DFT results

chalcopyrite BeGeAs2, (110) facet, film thickness 3.8 Å; r2SCAN; electron affinity (EA): 4.4 eV
Hg2ZnTe3 (Cc), (010) surface, 13.5 Å film; N12; electron affinity (EA): 4.1 eV
BeZn2Se2Te (P3m1), (11-20) facet, film thickness 6.0 Å; r2SCAN; electron affinity (EA): 3.7 eV
Be2SnSiP4 (I-4), (100) surface, 10.5 Å film; r2SCAN+rVV10; electron affinity (EA): 5.1 eV